Bi2Te3-type In2Te3 (R-3m), (0001) surface / r²SCAN+rVV10 / surface energy 0.18 J/m2
ruarsite (RuAsS) (P21/c), (11-1) surface / r²SCAN+rVV10 (remark: may be polar) / surface energy 1.69 J/m2
ordered Hf$_{0.5}$Zr$_{1.5}$N (P-3m1, #164), (20-21) surface plane / r²SCAN / surface energy 1.72 J/m2
Mn$_3$Te$_4$Zn (P-43m, #215), (111) surface plane / r²SCAN+rVV10 (remark: may be polar) / surface energy 0.59 J/m2
HfGeSe3 (Pnma), (101) surface / r²SCAN+rVV10 / surface energy 0.21 J/m2
AgAlSTe (Cc, #9), (010) surface plane / r²SCAN+rVV10 / surface energy 0.48 J/m2
AlPtTi (P6$_3$/mmc, #194), (11-24) surface plane / GGA-PBEsol / surface energy 1.94 J/m2
Ag$_2$K$_2$Se$_4$Sn (P2/c, #13), (011) surface plane / r²SCAN+rVV10 / surface energy 0.39 J/m2
Cu2ZnSiSe2S2 (Pmn21), (110) surface / r²SCAN / surface energy 0.30 J/m2
HgIn$_4$SeTe$_2$ (P2/m, #10), (20-1) surface plane / r²SCAN+rVV10 (remark: perhaps lowered by a distortion) / surface energy 0.46 J/m2
La$_{11}$LuO$_{48}$Y$_{12}$ (Cm, #8), (010) surface plane / r²SCAN / surface energy 1.13 J/m2
Th6Mn23-type Fe$_{23}$Y$_6$, (100) surface plane / r²SCAN / surface energy 1.58 J/m2